Simulation summary

When monoclinic Cs6H5I [C2/m, No. 12] is calculated with r²SCAN+rVV10 shifted to the HSE06 gap, the refractive index at long wavelengths is 1.70, the electronic permittivity is 2.87, the refractive index at 589 nm is 1.75, the birefringence at long wavelengths is 0.004, the birefringence at 589 nm is 0.006 and the Abbe number is 18. When rhombohedral Bi3CmO6 [R3, No. 146] is calculated with r²SCAN shifted to the HSE06 gap, the refractive index at long wavelengths is 2.38, the electronic permittivity is 5.66, the refractive index at 589 nm is 2.49, the birefringence at long wavelengths is 0.028, the birefringence at 589 nm is 0.042 and the Abbe number is 16. We ran r²SCAN shifted to the HSE06 gap on Li8CeSe6 [R-3] and found that its refractive index at long wavelengths is 2.29, its electronic permittivity is 5.27, its refractive index at 589 nm is 2.58, its birefringence at long wavelengths is 0.037, its birefringence at 589 nm is 0.061 and its onset of direct absorption at 1 per μm is 2.41 eV. We ran r²SCAN+rVV10 shifted to the HSE06 gap on monoclinic K2U2VSe6 [C2/m, No. 12] and found that its refractive index at long wavelengths is 2.77, its electronic permittivity is 7.70, its refractive index at 589 nm is 2.08, its birefringence at long wavelengths is 0.992, its birefringence at 589 nm is 2.344 and its onset of direct absorption at 1 per μm is 1.85 eV. We ran r²SCAN shifted to the HSE06 gap on monoclinic LaV3O9 [P21/m, No. 11] and found that its refractive index at long wavelengths is 2.12, its electronic permittivity is 4.49, its refractive index at 589 nm is 2.19, its birefringence at long wavelengths is 0.131, its birefringence at 589 nm is 0.147 and its Abbe number is 23. When triclinic C17H16N2O4S [P-1, No. 2] is calculated with r²SCAN+rVV10 shifted to the HSE06 gap, the refractive index at long wavelengths is 1.87, the electronic permittivity is 3.50, the refractive index at 589 nm is 1.99, the birefringence at long wavelengths is 0.525, the birefringence at 589 nm is 0.723 and the Abbe number is 6.1. When monoclinic CsYMgSe3 [P21/m, No. 11] is calculated with r²SCAN+rVV10 shifted to the HSE06 gap, the refractive index at long wavelengths is 2.14, the electronic permittivity is 4.58, the refractive index at 589 nm is 2.25, the birefringence at long wavelengths is 0.084, the birefringence at 589 nm is 0.109 and the Abbe number is 14. When tetragonal Ba2IBrF2 [P4mm, No. 99] is calculated with r²SCAN+rVV10 shifted to the HSE06 gap, the refractive index at long wavelengths is 1.83, the electronic permittivity is 3.36, the refractive index at 589 nm is 1.87, the birefringence at long wavelengths is 0.020, the birefringence at 589 nm is 0.021 and the Abbe number is 36. We ran r²SCAN shifted to the HSE06 gap on Na2Li2B2O5 [Cmcm] and found that its refractive index at long wavelengths is 1.55, its electronic permittivity is 2.40, its refractive index at 589 nm is 1.56, its birefringence at long wavelengths is 0.088, its birefringence at 589 nm is 0.092 and its Abbe number is 68. When monoclinic Sr2B2O5 [P21/c, No. 14] is calculated with r²SCAN shifted to the HSE06 gap, the refractive index at long wavelengths is 1.64, the electronic permittivity is 2.68, the refractive index at 589 nm is 1.65, the birefringence at long wavelengths is 0.070, the birefringence at 589 nm is 0.073 and the Abbe number is 65. When trigonal BaPbTeO6 [P312, No. 149] is calculated with r²SCAN shifted to the HSE06 gap, the refractive index at long wavelengths is 1.89, the electronic permittivity is 3.56, the refractive index at 589 nm is 1.93, the birefringence at long wavelengths is 0.074, the birefringence at 589 nm is 0.084 and the Abbe number is 25. When C11H13F3O7 [P21] is calculated with r²SCAN+rVV10 shifted to the HSE06 gap, the refractive index at long wavelengths is 1.52, the electronic permittivity is 2.31, the refractive index at 589 nm is 1.53, the birefringence at long wavelengths is 0.084, the birefringence at 589 nm is 0.088 and the Abbe number is 72. We ran r²SCAN shifted to the HSE06 gap on Y2HfO5 [P21/c] and found that its refractive index at long wavelengths is 1.98, its electronic permittivity is 3.91, its refractive index at 589 nm is 2.01, its birefringence at long wavelengths is 0.031, its birefringence at 589 nm is 0.033 and its Abbe number is 46. We ran r²SCAN shifted to the HSE06 gap on monoclinic K4UO2(CO3)3 [C2/c, No. 15] and found that its refractive index at long wavelengths is 1.63, its electronic permittivity is 2.66, its refractive index at 589 nm is 1.65, its birefringence at long wavelengths is 0.097, its birefringence at 589 nm is 0.110 and its Abbe number is 38. When monoclinic LiCSO3F3 [P21/c, No. 14] is calculated with r²SCAN+rVV10 shifted to the HSE06 gap, the refractive index at long wavelengths is 1.47, the electronic permittivity is 2.16, the refractive index at 589 nm is 1.48, the birefringence at long wavelengths is 0.038, the birefringence at 589 nm is 0.039 and the Abbe number is 86. When orthorhombic FrNa5As2 [Immm, No. 71] is calculated with r²SCAN shifted to the HSE06 gap with spin–orbit coupling, the refractive index at long wavelengths is 2.88, the electronic permittivity is 8.30, the refractive index at 589 nm is 2.95, the birefringence at long wavelengths is 0.120, the birefringence at 589 nm is 0.531 and the onset of direct absorption at 1 per μm is 0.44 eV. When orthorhombic Sr2CeS4 [Pbam, No. 55] is calculated with r²SCAN+rVV10 shifted to the HSE06 gap, the refractive index at long wavelengths is 2.34, the electronic permittivity is 5.49, the refractive index at 589 nm is 2.57, the birefringence at long wavelengths is 0.084, the birefringence at 589 nm is 0.135 and the onset of direct absorption at 1 per μm is 2.48 eV. We ran r²SCAN+rVV10 shifted to the HSE06 gap on rhombohedral C6H14Cl6N2Pt [R-3m, No. 166] and found that its refractive index at long wavelengths is 1.88, its electronic permittivity is 3.52, its refractive index at 589 nm is 1.93, its birefringence at long wavelengths is 0.003, its birefringence at 589 nm is 0.002 and its Abbe number is 20. When monoclinic ErTmO2Se [P21/m, No. 11] is calculated with r²SCAN shifted to the HSE06 gap, the refractive index at long wavelengths is 2.21, the electronic permittivity is 4.90, the refractive index at 589 nm is 2.29, the birefringence at long wavelengths is 0.134, the birefringence at 589 nm is 0.164 and the Abbe number is 21. We ran r²SCAN shifted to the HSE06 gap on orthorhombic NaP4N7 [Pmn21, No. 31] and found that its refractive index at long wavelengths is 1.93, its electronic permittivity is 3.71, its refractive index at 589 nm is 1.96, its birefringence at long wavelengths is 0.042, its birefringence at 589 nm is 0.045 and its Abbe number is 46. When monoclinic Na2BiInS4 [P2/m, No. 10] is calculated with r²SCAN shifted to the HSE06 gap with spin–orbit coupling, the refractive index at long wavelengths is 2.69, the electronic permittivity is 7.24, the refractive index at 589 nm is 3.04, the birefringence at long wavelengths is 0.231, the birefringence at 589 nm is 0.381 and the onset of direct absorption at 1 per μm is 2.37 eV. We ran r²SCAN+U shifted to the HSE06 gap on monoclinic Y2MgMnO6 [P21/c, No. 14] and found that its refractive index at long wavelengths is 2.11, its electronic permittivity is 4.44, its refractive index at 589 nm is 2.17, its birefringence at long wavelengths is 0.034, its birefringence at 589 nm is 0.038 and its Abbe number is 25. When monoclinic PbMnPuO5 [C2/c, No. 15] is calculated with r²SCAN+U shifted to the HSE06 gap, the refractive index at long wavelengths is 2.52, the electronic permittivity is 6.35, the refractive index at 589 nm is 3.08, the birefringence at long wavelengths is 0.288, the birefringence at 589 nm is 0.823 and the onset of direct absorption at 1 per μm is 1.72 eV. We ran r²SCAN+rVV10 shifted to the HSE06 gap on C11H11BrN2O2S [P-1] and found that its refractive index at long wavelengths is 1.81, its electronic permittivity is 3.27, its refractive index at 589 nm is 1.87, its birefringence at long wavelengths is 0.326, its birefringence at 589 nm is 0.380 and its Abbe number is 18. We ran r²SCAN shifted to the HSE06 gap on orthorhombic AgPdSbO4 [Imma, No. 74] and found that its refractive index at long wavelengths is 2.23, its electronic permittivity is 4.96, its refractive index at 589 nm is 2.39, its birefringence at long wavelengths is 0.089, its birefringence at 589 nm is 0.065 and its onset of direct absorption at 1 per μm is 2.49 eV. We ran r²SCAN shifted to the HSE06 gap on CaZnOS [Cmc21] and found that its refractive index at long wavelengths is 2.05, its electronic permittivity is 4.21, its refractive index at 589 nm is 2.11, its birefringence at long wavelengths is 0.108, its birefringence at 589 nm is 0.123 and its Abbe number is 24. When rhombohedral KSc(CO3)2 [R-3, No. 148] is calculated with r²SCAN shifted to the HSE06 gap, the refractive index at long wavelengths is 1.64, the electronic permittivity is 2.69, the refractive index at 589 nm is 1.66, the birefringence at long wavelengths is 0.184, the birefringence at 589 nm is 0.194 and the Abbe number is 50. We ran r²SCAN+rVV10 shifted to the HSE06 gap on orthorhombic Ba2LaGaTe5 [Cmc21, No. 36] and found that its refractive index at long wavelengths is 2.74, its electronic permittivity is 7.53, its refractive index at 589 nm is 2.96, its birefringence at long wavelengths is 0.112, its birefringence at 589 nm is 0.173 and its onset of direct absorption at 1 per μm is 1.18 eV. We ran r²SCAN+rVV10 shifted to the HSE06 gap on tetragonal K2SeBr6 [P4/mnc, No. 128] and found that its refractive index at long wavelengths is 2.34, its electronic permittivity is 5.47, its refractive index at 589 nm is 2.63, its birefringence at long wavelengths is 0.031, its birefringence at 589 nm is 0.054 and its onset of direct absorption at 1 per μm is 2.83 eV. We ran r²SCAN shifted to the HSE06 gap on Na3Li(CO3)2 [C2/m] and found that its refractive index at long wavelengths is 1.55, its electronic permittivity is 2.39, its refractive index at 589 nm is 1.56, its birefringence at long wavelengths is 0.162, its birefringence at 589 nm is 0.170 and its Abbe number is 65. We ran r²SCAN shifted to the HSE06 gap on trigonal PbAlIO6 [P312, No. 149] and found that its refractive index at long wavelengths is 1.97, its electronic permittivity is 3.87, its refractive index at 589 nm is 2.02, its birefringence at long wavelengths is 0.024, its birefringence at 589 nm is 0.034 and its Abbe number is 25. When monoclinic FeP4 [C2/c, No. 15] is calculated with r²SCAN shifted to the HSE06 gap, the refractive index at long wavelengths is 3.78, the electronic permittivity is 14.3, the refractive index at 589 nm is 4.53, the birefringence at long wavelengths is 0.120, the birefringence at 589 nm is 0.292 and the onset of direct absorption at 1 per μm is 1.81 eV.